Within EAM (force field), FeCo2Ni in R-3m is found to have a G_Hill of 57.09 GPa, an E_Hill of 153.5 GPa, a C11 of 280.6 GPa, a C12 of 121.6 GPa, a C13 of 92.32 GPa and a C33 of 304.7 GPa.
Cs3RbV2F12 in P-4m2 was studied in PBE+U, where its net magnetic moment μ equals 0.1 μB/atom.